{"formula": "cubic LiPd2As", "sg": "Fm-3m, #225", "xc": "PW91+SOC", "density of states within about 0.2 eV of the Fermi level [states/eV per atom]": 0.517, "mean Fermi velocity [10⁵ m/s]": 5.225}
{"formula": "rhombohedral CeTi", "sg": "R-3m, #166", "case": "using the CeHf cell parameters", "xc": "DFT (LDA)", "density of states within about 0.2 eV of the Fermi level [states/eV per atom]": 3.053, "mean Fermi velocity [10⁵ m/s]": 1.953}